Calculated properties

Compound; Symmetry; System; Theory; Remark; Result
Ru(CH2CHCCH2)(PhEt) adsorbed on Ru(10-15); -; PhEt: ethylbenzene; optB88-vdW//rev-vdW-DF2; "the same calculation in rev-vdW-DF2 missed its lab check; some starts fell apart, so it may be short-lived"; formation energy with Ru(s), CH4(g) and H2(g) as reference states 7.93 eV
ZrO2, tetragonal, S.G. P42/nmc, cation sites 12.5% Y and 12.5% Nb; -; σ = 0, single SQS configuration, Zr24Y4Nb4O64; HSE06 on r2SCAN+rVV10 geometries; the same calculation in r2SCAN+rVV10 missed its lab check; E − E_Pca2_1 -21.0 meV per formula unit
pair of neutral Se atoms in vacuum; -; zero of energy at infinitely separated atoms, lowest electronic state obtained; scalar-relativistic PBE0; not checked against measurements; "two-body interaction energy at 0.25 Å separation 11673.6 eV; two-body interaction energy at 0.3 Å separation 7521.7 eV; two-body interaction energy at 0.35 Å separation 5023.3 eV; two-body interaction energy at 0.4 Å separation 3514.0 eV; two-body interaction energy at 0.45 Å separation 2506.4 eV; two-body interaction energy at 0.5 Å separation 1829.6 eV"
gas-phase ion-pair formation e⁻ + InMe(iBu) → In(iBu)⁺ + CH3⁻ + e⁻; -; -; r2SCAN-D4//ωB97X-D3(BJ); not checked against measurements; thermochemical threshold at 0 K 7.90 eV
gaseous ZrH3; -; name: zirconium trihydride; ωB97M-V//ωB97X-D3(BJ); a ground state's spin is unsure; change in anion energy upon geometry optimization from the neutral structure -0.12 eV
amorphous In-Ga-Zn oxide (In:Ga:Zn = 10:1:1); -; "O atom (bonded to 3 In and 1 Zn; 3.35 Å from the defect) at an O vacancy holding one H (charge +1; as H on metal; the missing O was bonded to 3 In and 1 Zn; nearest metals In at 2.1 Å, In at 2.2 Å, Zn at 2.4 Å, In at 2.8 Å and In at 3.4 Å)"; LAK on r2SCAN geometries; "such values missed their lab check; a learned potential made the glass"; ¹⁷O quadrupolar coupling constant C_Q 2.24 MHz
HF-induced splitting of the Si–N bond in a water-solvated silicon nitride cluster (Si(NH2)2F-NHSiH3); -; 4 added explicit waters, c(etchant) = 1 mol/L, along the associative path; ωB97M-V/C-PCM//B3LYP-D4; this method missed its lab check; "G(reactant complex) − G(separated reactants) at 25 °C 20.7 kJ mol⁻¹; activation free energy from the separated reactants to the first transition state (Si–F bond formation) at 25 °C 31.6 kJ mol⁻¹; G_rel of the 1st intermediate (adduct, T = 25 °C, referenced to separated reactants) -41.7 kJ mol⁻¹; relative free energy of TS2 at 25 °C (Si-O bond formation, separated reactants taken as zero) 15.4 kJ mol⁻¹; free energy of intermediate 2 (an adduct) with respect to the isolated reactants at 25 °C 5.8 kJ mol⁻¹; ΔG(TS3, 2 H transfers) vs. separated reactants at 25 °C 20.2 kJ mol⁻¹"
reaction Ir(acac)(CO)2* → Ir(acac)(CO)* + CO* on Ir(111); -; acac: acetylacetonate; RPBE//rev-vdW-DF2; -; "Ea from the adsorbed reactant 0.79 eV; transition-state energy relative to the gas-phase reactant -0.18 eV"
Al7InN8; Cm; Fe on the Al site, chemically ordered alloy, host site 2a with 4-fold N coordination, d_avg = 1.91 Å, μ_Fe = -0.05 eV and μ_Al = -3.06 eV vs. the elements; r2SCAN with HSE06 band edges; "the defect may not keep this charge in a larger cell; an unsure finite-size correction; not checked against measurements"; energy of formation for net charge +3 with the electron chemical potential at the VBM -0.32 eV
hafnon (hafnium(IV) silicate); -; diffusion of interstitial In, path: the lowest for long-range travel along one line, charge +3; r2SCAN; not checked against measurements; migration energy barrier 0.28 eV
reaction Mo((CH3)3CN)2(N(CH3)2)2* → Mo((CH3)3CN)(N(CH3)2)2* + (CH3)3CN* on Mo(110); -; -; harmonic transition-state theory on RPBE//rev-vdW-DF2; -; "log10(k1/s⁻¹), forward step, T = 200 °C 11.5; log10(k1/s⁻¹), forward step, T = 300 °C 11.9; log10(k1/s⁻¹), forward step, T = 400 °C 12.2; base-10 logarithm of the per-site reverse rate constant in s⁻¹ at 300 °C and unit coverages -10.0; common logarithm of the reaction probability per molecule striking the surface from the gas at 300 °C -7.7"
gaseous Ni(CNMe); -; name: (methyl isocyanide)nickel; ωB97X-D3(BJ); -; "Hirshfeld charge q(Ni) -0.04 e; Hirshfeld charge on the methyl isocyanide ligand 0.04 e"